Computed values

- triclinic ordered Sb₂Se₂.₂₅S₀.₇₅ (space group P1̄): r2SCAN with spin–orbit coupling (remark: The undoped crystal's own electrons and holes change the coefficient by 10 μV/K or more up to 10¹⁸ per cm³ at 900 K, and the second set's often at heavier doping and lower temperature too. Those values hang on the gap, and on giving electrons and holes the same relaxation time. r2SCAN usually makes a gap too narrow. In the DFT code and without spin-orbit coupling, HSE06 gives these bands a gap of 1.48 eV) intrinsic carrier conc. (T = 600 K) 3.4e+15 cm^-3, intrinsic carrier conc. (T = 900 K) 2.4e+17 cm^-3
- CsCl-type RhAl: r²SCAN Drude plasma frequency 5.0 eV, v_F,rms 0.76 ×10⁶ m/s, electronic density of states N(E_F) for both spin directions 0.22 per eV per atom, λ_e-ph 0.12, transport electron-phonon coupling constant 0.10, phonon energy at 50% of the integrated transport EPC strength λ_tr 20 meV
- ZnScGaO4 (space group R3m), at 300 K: r²SCAN median mean free path of heat-carrying phonons 76 nm, median group speed of heat-conducting phonon modes 3.4 km s⁻¹, median lifetime of heat-carrying phonons 20 ps
- hexagonal Al1 Au1 S2 (space group P6₃/mmc), holes in the valence band: r2SCAN with spin–orbit coupling thermoelectric power (TEP) at 600 K with doping of 1e+18 per cubic centimetre 749 μV/K, thermoelectric power (TEP) at 600 K with doping of 1e+19 per cubic centimetre 551 μV/K, thermoelectric power (TEP) at 600 K with doping of 1e+20 per cubic centimetre 355 μV/K, thermoelectric power (TEP) at 600 K with doping of 1e+21 per cubic centimetre 183 μV/K
- BaRuP (space group P4/nmm): r²SCAN λ_e-ph 0.24, relative contribution of the three lowest phonon branches to λ 26 %, superconducting transition temperature 0.00 K, anisotropic T_c 0.00 K, electronic specific heat coefficient γ including electron-phonon enhancement 5.5 mJ/(K² mol of formula units), electronic density of states N(E_F) for both spin directions 0.62 per eV per atom
- triclinic Ag2 Ba1 S3 Sn1 Te1 (space group P1): r2SCAN with spin–orbit coupling (remark: The undoped crystal's own electrons and holes change the coefficient by 10 μV/K or more up to 10¹⁸ per cm³ at 900 K, and the second set's often at heavier doping and lower temperature too. Those values hang on the gap, and on giving electrons and holes the same relaxation time. r2SCAN usually makes a gap too narrow. HSE06 gives these bands a gap of 1.31 eV) ratio of electrical conductivity to relaxation time along the highest-conductivity axis at 600 K without doping 0.0014 ×10¹⁸ per Ω m s, ratio of electrical conductivity to relaxation time along the highest-conductivity axis at 900 K without doping 0.042 ×10¹⁸ per Ω m s, undoped electrical conductivity over relaxation time along the second principal axis at 600 K 0.0010 ×10¹⁸ per Ω m s, undoped electrical conductivity over relaxation time along the second principal axis at 900 K 0.029 ×10¹⁸ per Ω m s, σ_3/τ (undoped, 600 K) 0.00062 ×10¹⁸ per Ω m s, σ_3/τ (undoped, 900 K) 0.017 ×10¹⁸ per Ω m s
- monoclinic Au1 Pt1 Te3 (space group P2₁/m), Au 4f XPS peak, reference: gold, in space group 225: r²SCAN core-level binding energy referenced to the Fermi level 83.82 eV, XPS binding energy shift -0.18 eV, initial-state core-level shift -0.26 eV, final-state contribution to the CLS 0.08 eV
- tetragonal O5 S2 Ti2 Y2 (space group I4/mmm): r2SCAN with spin–orbit coupling (remark: The undoped crystal's own electrons and holes change the coefficient by 10 μV/K or more up to 10¹⁸ per cm³ at 900 K, and the second set's often at heavier doping and lower temperature too. Those values hang on the gap, and on giving electrons and holes the same relaxation time. r2SCAN usually makes a gap too narrow. HSE06 gives these bands a gap of 1.91 eV) σ_aa/τ at zero doping and T = 600 K 0.00032 ×10¹⁸ per Ω m s, σ_aa/τ at zero doping and T = 900 K 0.019 ×10¹⁸ per Ω m s, undoped conductivity σ along lattice vector c divided by scattering time τ at 600 K 6.8e-06 ×10¹⁸ per Ω m s, undoped conductivity σ along lattice vector c divided by scattering time τ at 900 K 0.00056 ×10¹⁸ per Ω m s